Au2SbAsTe2 [Cc, #9] (temperature: 600, bands: hse06, carriers: holes, doping: 19) was studied in perturbation theory (r²SCAN), where its electronic dielectric constant supplied to AMSET equals 32.2.

Within perturbation theory (r²SCAN), ordered Mg0.75Hg0.25Se [P-43m, #215] is found to have an electronic dielectric constant supplied to AMSET of 5.3.